DFT results

bare hexagonal La2O3(0001), etch step *LaF + HF(g) → *LaF-F + H (on 1 O) (HF splitting its H-F bond; once the site has reacted with 1 HF), 1.20 nm² cell / r²SCAN+rVV10 / length of the new La-F bond in the product 2.26 Å